First-principles data

Q: What does r2SCAN+rVV10 give for Tl$_2$Hg$_3$S$_4$ (C2/c)?
A: The magnetic moment is 0.00 μB per atom.